NRe2 [P63/mmc, #194]
functional: SevenNet-0 (machine-learned potential)
enthalpy of formation: 0.00 eV per atom
experiment: NRe2 (phase not stated): formation enthalpy 4.1 kJ/mol (298 K)

ordered NiGe0.5Si0.5 [Pmc21, #26]
functional: PBE
remark: doubtful: it includes the strain energy of another functional's geometry
enthalpy of formation: -0.34 eV per atom

GaIn3S3Se [Pm, #6]
functional: PET-OMat-S+D3(BJ) (machine-learned potential)
enthalpy of formation: -0.58 eV per atom

Sn3PtSe2S6 [R-3m]
functional: WC
remark: doubtful: it includes the strain energy of another functional's geometry
enthalpy of formation: -0.46 eV per atom

GaInO6Sc2 [R3, #146]
functional: PBEsol
enthalpy of formation: -2.69 eV per atom

Bi3SbTe6 [Cm, #8], free-standing 2D crystal, 1L nanosheet
functional: PBE+D3(BJ)
enthalpy of formation: -0.11 eV per atom

magnesium metagermanate [C2/m, #12]
functional: revPBE
remark: doubtful: it includes the strain energy of another functional's geometry
enthalpy of formation: -1.90 eV per atom
experiment: MgGeO3 (phase not stated): formation enthalpy -1208.3 kJ/mol (298 K)

Al2LaLuO6 [Imm2, #44]
functional: PBE
remark: doubtful: it includes the strain energy of another functional's geometry
enthalpy of formation: -3.19 eV per atom

PtRu [Pmn21, #31]
functional: optB88-vdW
remark: doubtful: it includes the strain energy of another functional's geometry
enthalpy of formation: 0.05 eV per atom

magnesium dicarbide [I4/mmm, #139]
functional: PET-OMAD-S (machine-learned potential)
enthalpy of formation: 0.48 eV per atom
experiment: MgC2 (P42/mnm): formation enthalpy 20 kcal/mol (298 K)

diantimony tritelluride [R-3m, #166]
functional: PBE+D3(BJ)
enthalpy of formation: -0.12 eV per atom
experiment: formation enthalpy -56.5 kJ/mol (rhombohedral, 298 K)

BGe2PRu8 [I4mm, #107]
functional: PET-OMat-S (machine-learned potential)
enthalpy of formation: 0.04 eV per atom

CoRh [P63/mmc, #194]
functional: PBE
enthalpy of formation: 0.07 eV per atom

AlGa2InO6 [Cm, #8]
functional: SevenNet-0 (machine-learned potential)
enthalpy of formation: -2.07 eV per atom

As4S3Se3 [Cm], sheet, 1 layer
functional: r2SCAN+rVV10
remark: doubtful: it includes the strain energy of another functional's geometry
enthalpy of formation: -0.06 eV per atom

PbTe3Ti [R3m, #160]
functional: LDA
remark: doubtful: it includes the strain energy of another functional's geometry
enthalpy of formation: -0.43 eV per atom

As3Cs6ScSe3Y2 [P-62m, #189]
functional: PBEsol
enthalpy of formation: -0.65 eV per atom

GaInSSe [R3m, #160]
functional: PET-OMAD-S+D3(BJ) (machine-learned potential)
enthalpy of formation: -0.52 eV per atom

HfWO4 [P-1]
functional: r²SCAN
remark: doubtful: it includes the strain energy of another functional's geometry
enthalpy of formation: -2.68 eV per atom

Hg2STe [R3m]
functional: AM05
enthalpy of formation: -0.20 eV per atom

Ge6Hf4Ni3Pt3Zr2 [Pmm2, #25]
functional: PET-OMat-S (machine-learned potential)
enthalpy of formation: -0.85 eV per atom

CdHg2S8Zn5 [Pm, #6]
functional: PET-OMat-S (machine-learned potential)
enthalpy of formation: -0.60 eV per atom

RbKSn8P6O24 [R3]
functional: MACE-MPA-0 (machine-learned potential)
enthalpy of formation: -2.11 eV per atom

3R-niobium(IV) selenide, free-standing 2D crystal, 1L nanosheet
functional: PBEsol
remark: doubtful: it includes the strain energy of another functional's geometry
enthalpy of formation: -0.86 eV per atom

ZrPtSi2 [Pmn21]
functional: PW91
remark: doubtful: it includes the strain energy of another functional's geometry
enthalpy of formation: -0.69 eV per atom

WMo3S2Te6 [Pm]
functional: PET-MAD-S 1.6 (machine-learned potential)
remark: doubtful: it includes the strain energy of another functional's geometry
enthalpy of formation: -0.39 eV per atom

Al3BN4 [P-43m, #215]
functional: PET-OMAD-S (machine-learned potential)
enthalpy of formation: -1.24 eV per atom

KPPb [Imma, #74]
functional: PBE
enthalpy of formation: -0.06 eV per atom

Si5Sn [P3m1, #156]
functional: PBE
remark: doubtful: it includes the strain energy of another functional's geometry
enthalpy of formation: 0.12 eV per atom

ordered InSe0.25S0.75 [R3m, #160]
functional: LDA
remark: doubtful: it includes the strain energy of another functional's geometry
enthalpy of formation: -0.56 eV per atom

ordered AlAs0.75P0.25 [P-43m, #215]
functional: PET-OMat-S (machine-learned potential)
enthalpy of formation: -0.51 eV per atom

dicopper sulfide [P43212, #96]
functional: PBEsol+D3(BJ)
remark: doubtful: it includes the strain energy of another functional's geometry
enthalpy of formation: -0.16 eV per atom
experiment: Cu2S (orthorhombic): formation enthalpy -79.5 kJ/mol (298 K)